First-principles data

| formula | space group | functional | remark | result |
|---|---|---|---|---|
| Cl6 Ho1 Na1 Rb2 | I4/m, no. 87 | HSE06 | 4f levels left out | theoretical minimum direct energy gap 6.80 eV |
| ordered TaIrSn0.5Ge0.5 | Pm, no. 6 | r²SCAN | - | n(Sn 5p) per atom summed over filled states 3.0; centroid of the occupied Sn 5p PDOS (E_VBM = 0) -3.11 eV; n(Ge 4s) per atom summed over filled states 1.4; centroid of the occupied Ge 4s PDOS (E_VBM = 0) -8.88 eV; n(Ge 4p) per atom summed over filled states 3.0; centroid of the occupied Ge 4p PDOS (E_VBM = 0) -3.16 eV |
| Mo3 O12 Rb2 Th1 | C2/c, no. 15 | r²SCAN | - | Pugh's ductility index (B/G) 1.81; v_l 3.48 km s⁻¹; v_t 1.96 km s⁻¹; average sound velocity 2.18 km s⁻¹; θ_D 255 K; minimum phonon thermal conductivity 0.63 W/m·K |
| Ag5 La5 Zn2 | C2/m, no. 12 | r²SCAN | - | Re(ε) at 633 nm -10; imaginary part of the dielectric function at 633 nm 12 |
| Ca2Ni4InSi3 | P-4m2 | r²SCAN | - | minimum nickel–silicon bond distance d_min 2.28 angstrom; minimum nickel–indium bond distance d_min 2.50 angstrom; minimum calcium–nickel bond distance d_min 3.08 angstrom |
| Mg3 Si2 | P43212, no. 96 | r²SCAN | - | unscreened plasma energy of the conduction electrons 3.01 eV; smallest principal value of unscreened ħω_p 2.82 eV; lowest plasmon excitation energy 14.68 eV; opaque-surface solar absorptance α_sol 36 %; luminous transmittance of a 10 nm thick film 13 %; hyperbolic spectral bandwidth Δ(ħω) 0.00 eV |
| C8H12N2S4 | P21/c, no. 14 | r2SCAN+rVV10 | - | energy spacing of the two uppermost valence bands 0.00 eV |
| Ba2Sr2Ca15 | R-3m | r²SCAN | - | magnetic moment per atom 0.0 μ_B/atom |
| Hf1 Se6 Tb2 Tl2 | C2/m, no. 12 | r2SCAN+rVV10 | - | formation energy from the elements -1.6 eV/atom |
| F1 La6 N5 | C2/m, no. 12 | r²SCAN | - | 46 component of the elastic stiffness tensor in Voigt notation 7.6 GPa |
| Al4 Cu2 Fe1 | I4/mmm, no. 139 | r²SCAN | - | magnetic moment per atom 0.0 μ_B/atom |
| Sc6OsO12 | R-3 | HSE06 | - | theoretical band-gap energy 1.4 eV |
| Au2 Sn1 Zn1 | Pmmn, no. 59 | r²SCAN | - | avg. Bader vol. (Au) 22.9 Å3; avg. Bader vol. (Zn) 13.6 Å3; avg. Bader vol. (Sn) 21.1 Å3 |
| Ag3 In8 Y3 | Immm, no. 71 | r²SCAN | - | reflectance (λ = 450 nm) 62 %; reflectance (λ = 550 nm) 61 %; reflectance (λ = 633 nm) 61 %; reflectance (λ = 650 nm) 62 % |
| Ga1 Ge2 Ta5 | I4/mcm, no. 140 | r²SCAN | - | size of the Ge NMR quadrupolar coupling C_Q 43.0 MHz; highest ν_NQR(Ge) 7.09 MHz |
| Ag1 Au3 Zn5 | P63/mcm, no. 193 | r²SCAN | - | theoretical band-gap energy (incl. SOC) 0.00 eV |